1. TbO(OH) (space group P21/m), (100) surface, ending in H over 2 O, from the bulk band edges: r2SCAN (remark: 4f levels left out) IP 5.31 eV
2. orthorhombic nickel monosilicide (space group Pnma), dilute S impurity: r2SCAN (remark: it replaces Si; with a chemical potential of -0.31 eV for the replaced atom) solution energy referenced to the solute's elemental chemical potential 0.71 eV
3. Fe5SiB2 (space group I4/mcm), (101) facet, B-terminated, with Fe beneath: r2SCAN work function φ 4.76 eV
4. bixbyite indium(III) oxide, magnesium-zinc pair (MgIn–ZnIn): r2SCAN (2-/0) level relative to the valence band maximum 0.92 eV